Computed values

r2SCAN run on Mg2Hg [Pnma], interstitial H finished: H–host binding energy for a single guest atom = -0.56 eV, change in cell volume induced by one extra hydrogen atom = 7.6 Å³, net spin moment change of the simulation cell after inserting one hydrogen atom = 0.00 μ_B